Computed values

| crystal | symmetry | functional | result |
|---|---|---|---|
| CsKCdI$_{4}$ | No. 11 | r²SCAN+rVV10 | mean Cs Bader volume 41.4 Å3; mean K Bader volume 23.6 Å3; mean Cd Bader volume 22.2 Å3; mean I Bader volume 56.3 Å3 |
| CsCrUO$_{6}$ | No. 14 | r²SCAN+U | antiferromagnetic ordering temperature 8.3 K; T$_{ord}$ (mean field) 55 K; Curie–Weiss θ 41 K; bandwidth of spin-wave excitations 53 meV; fastest spin-wave speed 3.2 km/s |
| Sr2Mn2O4Te | Pnma | r²SCAN | bulk modulus divided by modulus of rigidity 1.96; longitudinal sound velocity 4.93 km/s; transverse sound velocity 2.72 km/s; v$_{m}$ 3.03 km/s; Debye temperature θ$_{D}$ 346 K; κ$_{L}$,min 0.85 W/m·K |
| Ba$_{2}$PdSi$_{3}$ | No. 69 | r²SCAN | Drude plasma energy ħΩ_p 2.66 eV; v$_{F}$,rms 3.40 ×10⁵ m/s; ρλ 28.8 ×10⁻¹⁶ Ω m²; smallest intraband plasma frequency 1.48 eV; largest principal plasma frequency 3.18 eV; best-axis ρλ 20.2 ×10⁻¹⁶ Ω m² |
| PaNBr | No. 166 | r²SCAN+rVV10 shifted to the HSE06 gap | n$_{∞}$ 3.68; electronic part of the relative permittivity (ε$_{el}$) 13.6; real refractive index (589 nm) 1.22; Δn (long-wavelength limit) 0.171; birefringence Δn at 589 nm 0.531; direct-transition absorption onset at α = 1 × 10⁴ cm⁻¹ 0.88 eV |
| Bi$_{2}$CdNpO$_{8}$ | No. 65 | r²SCAN | J$_{s}$ 0.073 T; spin polarisation P(E$_{F}$) 24 % |
| LaFeSi$_{2}$ | No. 63 | r²SCAN | Drude plasma energy ħΩ_p 1.67 eV; v$_{F}$,rms 2.32 ×10⁵ m/s; ρλ 44.9 ×10⁻¹⁶ Ω m²; smallest intraband plasma frequency 1.57 eV; largest principal plasma frequency 1.83 eV; best-axis ρλ 38.7 ×10⁻¹⁶ Ω m² |
| Sc$_{4}$Ga$_{2}$Al$_{5}$ | No. 10 | r²SCAN | Sc 3d contribution to N(E$_{F}$) in states per eV per Sc atom 0.85; Ga 4s contribution to N(E$_{F}$) in states per eV per Ga atom 0.021; Ga 4p contribution to N(E$_{F}$) in states per eV per Ga atom 0.25; Al 3p contribution to N(E$_{F}$) in states per eV per Al atom 0.27 |
| Mg(BF4)2 | C2/m | r²SCAN+rVV10 | second-order elastic constant C$_{11}$ 28.5 GPa; second-order elastic constant C$_{12}$ 12.4 GPa; second-order elastic constant C$_{13}$ 11.0 GPa; second-order elastic constant C$_{22}$ 19.1 GPa; second-order elastic constant C$_{23}$ 18.3 GPa; second-order elastic constant C$_{33}$ 96.6 GPa |
| Ba2NpMoO6 | C2/m | r²SCAN+U | conduction-band effective mass along the bc-plane normal 3.7 mₑ; electron m* (∥ b) 4.4 mₑ; electron effective mass along the c axis 5.0 mₑ |
| Y2Bi2O | C2/m | r²SCAN+rVV10 | average QTAIM charge of Y 1.84 e; average QTAIM charge of Bi -1.11 e; average QTAIM charge of O -1.47 e |
| Rb$_{3}$Pu$_{2}$Br$_{8}$ | No. 12 | r²SCAN+U | d$_{NN}$(Pu–Br) 2.88 Å; d$_{NN}$(Rb–Br) 3.32 Å |